First-principles data

Q: What does r2SCAN+U shifted to the HSE06 gap give for K2MnSn3O8 (R3m, no. 160)?
A: The zero-frequency electronic refractive index is 1.74, the electronic dielectric constant is 3.04, the RI at 589 nm is 1.78, the birefringence in the long-wavelength limit is 0.095, the birefringence value (Δn) at λ = 589 nm is 0.110 and the direct absorption onset at α = 1 μm⁻¹ is 4.21 eV.

Task: estimate the r2SCAN result for LiMnNpS4 (C2/c).
Answer: formation energy per atom -1.44 eV per atom

Q: What does r2SCAN give for Ta4GaP (P4/mcc, no. 124)?
A: The B_0 is 218 GPa.

Q: What does r2SCAN give for Rb3Ag(SeO4)2 (P-3m1, no. 164)?
A: The r2SCAN E_g w/o SOC is 2.94 eV.

Q: What does r2SCAN give for V5CoIr4 (P4/mmm, no. 123)?
A: The number of 3d electrons per vanadium atom in filled states is 3.9, the band center ε_3d − E_F of occupied V states is -2.22 eV, the number of 3d electrons per cobalt atom in filled states is 7.7, the band center ε_3d − E_F of occupied Co states is -2.71 eV, the number of 5d electrons per iridium atom in filled states is 7.9 and the band center ε_5d − E_F of occupied Ir states is -3.63 eV.

Task: estimate the r2SCAN result for CaNiAs (P6_3/mmc, no. 194).
Answer: As NQCC (absolute value) 7.69 MHz and highest As NQR frequency 3.84 MHz

Q: What does r2SCAN give for HfZrRuIr (F-43m)?
A: The magnetisation μ_0M is 0.11 T and the degree of spin polarisation at the Fermi energy is 51 %.

Task: estimate the r2SCAN result for HfZrPd2 (P4/mmm).
Answer: reflectance (λ = 450 nm) 23 %, reflectance (λ = 550 nm) 68 %, reflectance (λ = 633 nm) 70 % and reflectance (λ = 650 nm) 70 %

Task: estimate the r2SCAN result for La3Pd7Ag2 (R-3m, no. 166).
Answer: optical dielectric constant (real part, 633 nm) -1.4 and ε_2 at 633 nm 21

Task: estimate the r2SCAN result for TiMn2Pt3 (Cmmm).
Answer: Ti 3d partial density of states at the Fermi level per eV per Ti atom 1.12, Mn 3d partial density of states at the Fermi level per eV per Mn atom 0.26 and Pt 5d partial density of states at the Fermi level per eV per Pt atom 0.21

Task: estimate the r2SCAN+rVV10 result for InAlSe3 (Cmc2_1, no. 36).
Answer: G-modulus 15.4 GPa, modulus of elasticity 40.1 GPa, Poisson ratio (ν) 0.31, ρ 4.90 g/cm³, hydrostatic bulk modulus 29.4 GPa and universal anisotropic index 5.4

Q: What does r2SCAN+U give for W18O49 (violet tungsten oxide) (P2/m, no. 10)?
A: The average Bader volume per W atom is 9.3 Å3 and the average Bader volume per O atom is 14.0 Å3.